- AgSb2F12 [P-1], +1.6% biaxial strain in the (001) plane, other dimensions held: HSE06+D3(BJ) (remark: doubtful: the average over energy may be far from the value at the Fermi level itself, and can even change the other way) DOS near E<sub>F</sub> (about ±0.4 eV) 0.169 states/eV per atom
- monoclinic Al5 Co2 Cu1 Pt1 Ru1 [Cm, no. 8], uniaxial strain ∥ [010]: +1.5%: SevenNet-l3i5 (machine-learned potential) mean atomic volume 14.2 Å³ per atom
- cubic Br6 K2 V1 [Fm-3m, no. 225], opposite spins on successive (111) layers: mBEEF DOS near E<sub>F</sub> (about ±0.4 eV) 0.371 states/eV per atom, highest spin magnetic moment among all atomic sites 1.284 μB
- tetragonal Al1 Bi2 La1 O6 [P4/mmm, no. 123]: r2SCAN mean atomic volume 14.4 Å³ per atom